Simulation summary

Formula, Space group, Method, Remark, net magnetic moment μ [μ_B/atom]
Cs2Zn3TeS3, Pna21, HSEsol, -, 0.00
LiSc2BCl2, P-3m1, DFT (r2SCAN), -, 0.00
PaUTiO6, Pc, DFT-PBE, -, 0.33
Ta4VB5, Cmcm, DFT-PBE, -, 0.00
Hg3CrSe2F6, P-3m1, r²SCAN+rVV10, -, 0.17
La2O(CN2)2, C2/m, DFT (r2SCAN), -, 0.00
SrCuSi, P63/mmc, DFT-PBE, -, 0.00
CuSb2Xe4F20, I-4, r²SCAN+rVV10, the magnetic order is undecided, 0.04